Simulation summary

crystal & system & functional & average Born effective charge of Ta [e] & average Born effective charge of Hf [e] & average Born effective charge of Zr [e] & average Born effective charge of Ba [e] & average Born effective charge of O [e] \\
\hline
Pca2₁ Hf0.5Zr0.5O2 with Ba on 3.12% and Ta on 6.25% of the cation sites & zero pressure, one Zr15Hf14Ta2BaO64 SQS & r2SCAN+rVV10 & 6.25 & 5.27 & 5.33 & 2.92 & -2.64 \\